DFT results

Calculations on the reaction SiH3Cl → SiH3* + Cl* (opening one of the surface's Si-Ge bonds) on Si0.5Ge0.5(100)-2×1 surface with one chlorine atom bonded to each end of every dimer (1.22 nm² cell) with r²SCAN+rVV10 (remark: one random arrangement of the alloy) yield a Si-Ge distance at the transition state (a bond that the reaction forms) of 2.68 Å, a Cl-Si distance at the transition state (a bond that the reaction forms) of 2.21 Å, a Si-Cl distance at the transition state (a bond that the reaction breaks) of 2.33 Å, a Ge-Si distance at the transition state (a bond that the reaction breaks) of 3.41 Å and a lower bound on the transition state's imaginary frequency of 161 cm-1.